Relaxed structures from a DFT study of atomic N adsorbed on Al/Co-terminated CoAl(110) precovered with 14.3 O per nm²

They can include metastable forms and reference structures, such as a clean host or a free molecule. Learned potentials proposed many of the starting structures, and made any amorphous part.

A slab (Al32Co32NO13), relaxed in rev-vdW-DF2 with the first 32 atoms held:
78
Lattice="9.8332 0 0 -3.2777 9.2708 0 0 0 22.5" pbc="T T F"
Al 0 0 6
Co 2.458 0 6
Al 4.917 0 6
Co 7.375 0 6
Co -0.819 2.318 6
Al 1.639 2.318 6
Co 4.097 2.318 6
Al 6.555 2.318 6
Al -1.639 4.635 6
Co 0.819 4.635 6
Al 3.278 4.635 6
Co 5.736 4.635 6
Co -2.458 6.953 6
Al 0 6.953 6
Co 2.458 6.953 6
Al 4.917 6.953 6
Co 0.819 1.159 8.007
Al 3.278 1.159 8.007
Co 5.736 1.159 8.007
Al 8.194 1.159 8.007
Al 0 3.477 8.007
Co 2.458 3.477 8.007
Al 4.917 3.477 8.007
Co 7.375 3.477 8.007
Co -0.819 5.794 8.007
Al 1.639 5.794 8.007
Co 4.097 5.794 8.007
Al 6.555 5.794 8.007
Al -1.639 8.112 8.007
Co 0.819 8.112 8.007
Al 3.278 8.112 8.007
Co 5.736 8.112 8.007
Al -0.005 0.04 9.845
Al 3.277 4.595 9.855
Co 2.479 0.001 10.033
Al 4.929 0.008 10.032
Al 1.647 2.329 10.005
Al 8.156 4.626 10.036
Al 4.923 6.945 9.994
Co 7.342 6.926 10.002
Al -0.002 6.977 9.964
Co 2.502 6.978 10.001
Co 4.126 2.342 10.063
Al 6.553 2.307 10.056
Co 8.985 2.288 10.075
Co 5.73 4.629 10.088
Co 0.763 4.657 10.109
Co 4.096 9.258 10.073
Co 6.089 8.227 11.746
Co 0.943 0.878 11.765
Co 2.311 3.834 11.818
Co 3.794 5.66 11.763
Co 5.67 1.156 11.923
Co 7.416 3.447 11.921
Co -0.649 5.834 11.933
Co 0.762 8.06 11.919
N 0.678 4.674 12.031
Al 3.466 8.049 12.318
Al 6.476 5.868 12.379
O -0.711 9.174 12.362
Al 8.414 1.123 12.673
Al 4.762 3.493 12.704
O 4.955 6.935 12.69
O 1.622 2.311 13.126
O 2.074 7.188 13.085
O 6.931 0.307 13.168
O 6.228 4.329 13.204
O -1.957 6.699 13.171
O 3.41 4.602 13.347
O 6.488 9.265 13.306
O 4.516 1.899 13.397
O 8.552 2.711 13.402
Al 0.278 3.451 13.568
Al 1.851 5.535 13.638
Al 2.951 1.201 13.689
Al -1.787 8.367 13.722
O 0.835 4.653 14.693
O 2.369 0.05 14.859

A slab (Al32Co32NO13), relaxed in rev-vdW-DF2 with the first 32 atoms held:
78
Lattice="9.8332 0 0 -3.2777 9.2708 0 0 0 22.5" pbc="T T F"
Al 0 0 6
Co 2.458 0 6
Al 4.917 0 6
Co 7.375 0 6
Co -0.819 2.318 6
Al 1.639 2.318 6
Co 4.097 2.318 6
Al 6.555 2.318 6
Al -1.639 4.635 6
Co 0.819 4.635 6
Al 3.278 4.635 6
Co 5.736 4.635 6
Co -2.458 6.953 6
Al 0 6.953 6
Co 2.458 6.953 6
Al 4.917 6.953 6
Co 0.819 1.159 8.007
Al 3.278 1.159 8.007
Co 5.736 1.159 8.007
Al 8.194 1.159 8.007
Al 0 3.477 8.007
Co 2.458 3.477 8.007
Al 4.917 3.477 8.007
Co 7.375 3.477 8.007
Co -0.819 5.794 8.007
Al 1.639 5.794 8.007
Co 4.097 5.794 8.007
Al 6.555 5.794 8.007
Al -1.639 8.112 8.007
Co 0.819 8.112 8.007
Al 3.278 8.112 8.007
Co 5.736 8.112 8.007
Al 9.723 0.067 9.921
Al 1.624 2.27 9.903
Al 5.015 6.925 9.9
Al 4.856 0.021 10.045
Co 8.989 2.34 10.049
Al 3.305 4.652 10.046
Al 8.163 4.665 9.975
Al 0.182 6.902 10.022
Co 2.517 7.01 9.97
Co -2.474 7.064 9.98
Co -0.947 9.266 9.977
Al 6.557 2.307 10.076
Co 0.815 4.63 10.144
Co 5.73 4.596 10.051
Co 4.028 9.213 10.102
Co 4.078 2.299 10.168
O -1.003 7.646 11.124
Co 2.057 3.356 11.832
Co 3.911 6.513 11.794
Co 5.697 8.2 11.828
Co 0.755 1.152 11.891
Co 7.453 3.603 11.926
Co 5.826 1.064 11.978
Co -0.686 5.389 12.05
N 0.896 4.727 12.069
Co 2.01 7.98 12.128
Al 8.199 1.338 12.342
Al 4.834 3.73 12.396
Al 3.357 1.267 12.662
O 3.458 4.85 12.818
Al -1.238 7.98 12.867
O -2.775 8.852 12.93
O 0.23 8.858 13.145
O 4.763 2.15 13.219
O 6.234 4.477 13.17
O 1.817 2.031 13.316
O 7.2 0.316 13.411
O 8.716 2.681 13.4
O -1.667 6.371 13.44
Al 6.4 6.167 13.527
Al 1.98 5.482 13.647
Al 0.481 3.227 13.761
Al 3.94 7.901 13.895
O 2.315 7.181 13.963
O 5.262 6.994 14.535
O 1.142 4.455 14.749

A slab (Al32Co32NO13, net moment 6.2 μB), relaxed in rev-vdW-DF2 with the first 32 atoms held:
78
Lattice="9.8332 0 0 -3.2777 9.2708 0 0 0 22.5" pbc="T T F"
Al 0 0 6
Co 2.458 0 6
Al 4.917 0 6
Co 7.375 0 6
Co -0.819 2.318 6
Al 1.639 2.318 6
Co 4.097 2.318 6
Al 6.555 2.318 6
Al -1.639 4.635 6
Co 0.819 4.635 6
Al 3.278 4.635 6
Co 5.736 4.635 6
Co -2.458 6.953 6
Al 0 6.953 6
Co 2.458 6.953 6
Al 4.917 6.953 6
Co 0.819 1.159 8.007
Al 3.278 1.159 8.007
Co 5.736 1.159 8.007
Al 8.194 1.159 8.007
Al 0 3.477 8.007
Co 2.458 3.477 8.007
Al 4.917 3.477 8.007
Co 7.375 3.477 8.007
Co -0.819 5.794 8.007
Al 1.639 5.794 8.007
Co 4.097 5.794 8.007
Al 6.555 5.794 8.007
Al -1.639 8.112 8.007
Co 0.819 8.112 8.007
Al 3.278 8.112 8.007
Co 5.736 8.112 8.007
Al -0.007 0.051 9.87
Al 3.277 4.592 9.858
Al 4.915 0.01 10.008
Al 1.644 2.321 9.974
Al 8.171 4.627 10.031
Co 7.353 6.924 10.005
Al -0.003 6.964 9.968
Co 2.499 6.997 10.033
Al 4.925 6.951 10.008
Co -0.808 9.253 9.988
Co 4.133 2.34 10.089
Al 6.554 2.314 10.053
Co 8.984 2.288 10.08
Co 5.742 4.636 10.085
Co 0.783 4.658 10.133
Co 4.09 9.265 10.073
Co 1.082 0.874 11.799
Co 2.299 3.742 11.825
Co 3.798 5.618 11.773
Co 6.168 8.181 11.762
Co 7.419 3.457 11.935
Co 0.76 8.079 11.929
Co 5.591 1.162 11.974
Co -0.688 5.82 11.97
N 0.725 4.725 12.094
Al 6.446 5.834 12.409
Al 3.441 7.985 12.362
Al 8.474 1.105 12.611
O -0.681 9.138 12.564
O 4.953 6.931 12.698
Al 4.693 3.48 12.821
O 6.957 0.318 13.063
O 1.628 2.296 13.194
O 6.199 4.291 13.227
O -2.021 6.71 13.212
O 2.049 7.247 13.235
O 6.489 9.265 13.319
O 8.574 2.695 13.356
O 3.372 4.63 13.383
O 4.475 1.885 13.52
Al 0.283 3.459 13.595
Al 1.8 5.559 13.651
Al -1.832 8.361 13.841
Al 2.914 1.179 13.863
O 0.824 4.648 14.735
O 2.253 0.061 15.028

A slab (Al32Co32O13, net moment 2 μB), relaxed in rev-vdW-DF2 with the first 32 atoms held:
77
Lattice="9.8332 0 0 -3.2777 9.2708 0 0 0 22.5" pbc="T T F"
Al 0 0 6
Co 2.458 0 6
Al 4.917 0 6
Co 7.375 0 6
Co -0.819 2.318 6
Al 1.639 2.318 6
Co 4.097 2.318 6
Al 6.555 2.318 6
Al -1.639 4.635 6
Co 0.819 4.635 6
Al 3.278 4.635 6
Co 5.736 4.635 6
Co -2.458 6.953 6
Al 0 6.953 6
Co 2.458 6.953 6
Al 4.917 6.953 6
Co 0.819 1.159 8.007
Al 3.278 1.159 8.007
Co 5.736 1.159 8.007
Al 8.194 1.159 8.007
Al 0 3.477 8.007
Co 2.458 3.477 8.007
Al 4.917 3.477 8.007
Co 7.375 3.477 8.007
Co -0.819 5.794 8.007
Al 1.639 5.794 8.007
Co 4.097 5.794 8.007
Al 6.555 5.794 8.007
Al -1.639 8.112 8.007
Co 0.819 8.112 8.007
Al 3.278 8.112 8.007
Co 5.736 8.112 8.007
Al 0.024 0.05 9.879
Al 3.206 4.612 9.898
Co 2.489 0.009 9.995
Al 1.611 2.347 9.984
Co 4.123 2.298 10.034
Al 6.562 2.306 10.032
Co 5.746 4.641 10.03
Al 8.187 4.63 10.047
Al 4.917 6.932 10.012
Co 7.362 6.919 10.037
Al -0.004 6.975 10.031
Al 1.672 9.252 9.964
Co 0.781 4.667 10.113
Co 2.465 6.953 10.086
Co 4.133 9.246 10.056
Co 9.004 2.316 10.165
Co 4.188 5.306 11.789
Co 6.16 8.182 11.76
Co 1.124 0.901 11.853
Co 2.932 3.184 11.854
Co 7.23 3.536 11.937
Co 5.24 1.333 11.96
Co -0.943 5.937 11.959
Co 0.666 8.412 11.957
Al 3.438 7.995 12.302
Al 8.309 1.095 12.549
Al 0.143 3.344 12.514
Al 1.83 5.65 12.589
Al 6.448 5.874 12.569
O 4.902 6.937 12.721
O 6.723 0.407 12.917
O -0.733 9.258 12.917
O 1.946 7.353 13.036
O 1.575 2.388 13.132
O 0.296 4.999 13.129
O 8.468 2.714 13.207
O 9.614 0.065 13.279
O 6.03 4.341 13.378
O 3.177 4.689 13.362
O -2.151 6.819 13.418
Al 4.523 3.521 13.698
Al -2.046 8.473 14.005
Al 2.613 1.33 14.278
O 4.082 2.164 14.624
O 1.746 0.221 15.294
